When the (100) surface of ZnTe [F-43m] (18.3 Å slab, with a stepped cut in a cell of 6.12 × 6.12 Å, for the Zn atom 1.69 Å below the outermost atom) is calculated with r2SCAN (remark: the clean faces are a reconstruction, which may need heat to form; may depend on the slab's thickness), the Bader charge is 0.57 e and the shortest Zn-Te distance is 2.661 Å. When the BN (110) surface [F4̄3m] (slab thickness 19.1 Å, cut between planes spaced 1.28 Å, both surfaces terminated by B and N together, 2.55 Å × 7.22 Å reconstructed cell, N site 0.55 Å beneath the outermost atom) is calculated with r2SCAN, the Bader charge is -2.26 e and the shortest N-B distance is 1.453 Å.